formula & system & theory & remark & result \\
\hline
otherwise H-terminated Si(001)-(2×1) & reaction H2Se(g) → SeH* + H* (dissociative adsorption) at neighbouring atoms of two dimers in one row (bare Si and bare Si), 2.36 nm² cell & r²SCAN+rVV10 & not checked against measurements & adsorption energy of the reactant before it reacts (negative values mean binding) -0.66 eV; reaction energy relative to the separated reactants -2.97 eV \\
α-cristobalite SiO2(101) with 4.9 single silanols per nm² & reaction O-Zr(C5H5)(NMe2)2* + H2 → O-ZrH(C5H5)(NMe2)* + HNMe2 (co-reactant's ligand exchange; following O-H* + ZrCp(NMe2)3 → O-Zr(C5H5)(NMe2)2* + HNMe2; the grafted Zr is bonded to one O of the surface), 1.63 nm² cell & HSE06-D3(BJ)//r²SCAN+rVV10 with a ωB97M-V cluster correction & not checked against measurements & ΔE_ads of the pre-reaction complex (negative when bound) -0.10 eV \\